DFT results

PBEsol run on RuTaSi (space group Cmcm) finished: E_form = -0.57 eV/atom
TPSS run on NbRuFe4 (space group F-43m) (remark: doubtful: it includes the strain energy of another functional's geometry) finished: E_form = -0.03 eV/atom
AM05 run on tetragonal silver gallium disulfide (remark: doubtful: it includes the strain energy of another functional's geometry) finished: E_form = -0.47 eV/atom [experiment: formation enthalpy = -302.8 kJ/mol (298 K, EMF)]
WC run on BeRb2Cs2P2 (space group R-3m) finished: E_form = -0.37 eV/atom